Computed values

Crystal & Space group & Case & Functional & Remark & Result \\
\hline
orthorhombic Cu$_2$CdGeS$_4$ & - & Hg replacing Cd (Hg$_{Cd}$), 1/4 substitution & vdW-DF3-opt1 & doubtful: it includes the strain energy of another functional's geometry & substitution energy E$_{sub}$ 0.9 eV \\
orthorhombic Ir1 Y1 Zn1 & Cmcm & neutral Y-on-Zn antisite (Y$_{Zn}$), 36-atom cell, chemical potentials of the pure elements & PET-MAD-S 1.6 (machine-learned potential) & - & E$_f$ 0.5 eV \\